First-principles data

Compound & Symmetry & Theory & Bulk modulus [GPa] \\
\hline
Mn$_5$Ni & Amm2 & SevenNet-0 (machine-learned potential) & 191 \\